Task: estimate the r2SCAN meta-GGA result for Ti_Co at the Si-terminated CoSi₂(111)/Si-terminated 3C-SiC(111) coincidence interface (most stable site, one solute atom per 1.10 nm², matched at 9:13 surface cells, rotated by 13.9°, SiC strained by 1.5% and 1.5%) (remark: an idealized interface, with no sites tried inside the SiC).
Answer: distance between the titanium solute and its closest silicon neighbor 2.41 Å, distance between the titanium solute and its closest carbon neighbor 2.45 Å, Bader charge on the Ti solute atom 1.29 e, Hirshfeld spin moment of the Ti solute 0.00 μ_B and volume of the Voronoi polyhedron around the Ti solute 15.0 Å3

Q: What does r2SCAN meta-GGA give for Ti substituted for Co at the Σ3 (112)[11̄0] STGB in cubic fluorite-type CoSi₂ (most stable site, one solute atom per 1.04 nm²)?
A: The distance between the titanium solute and its closest silicon neighbor is 2.43 Å, the distance between the titanium solute and its closest cobalt neighbor is 2.62 Å, the Bader charge on the Ti solute atom is 1.28 e and the volume of the Voronoi polyhedron around the Ti solute is 14.5 Å3.